Simulation summary

r²SCAN predicts that Gd2AsO2 (space group P-1, triclinic) has an E_f of -2.89 eV per atom.

r²SCAN gives Fe3CoSi4 (space group P21) an E_f of -0.33 eV per atom.

r2SCAN+U predicts that Rb3Cu7O5 (space group P-62c) has an E_f of -0.80 eV per atom.

r²SCAN predicts that Sc3TiB8 (space group Fmmm, orthorhombic) has an E_f of -0.94 eV per atom.

HSE predicts that Hf2ZrN4 (space group Cmcm, orthorhombic) has an E_f of -1.71 eV per atom.

r²SCAN predicts that Ca2TaNbN4 (space group P2/m, monoclinic) has an E_f of -1.40 eV per atom.

r2SCAN+D4 predicts that Te2SO7 (space group Pmn21, orthorhombic) has an E_f of -1.25 eV per atom.

r²SCAN predicts that Ba2C6F3 (space group P-3m1, trigonal) has an E_f of -1.75 eV per atom.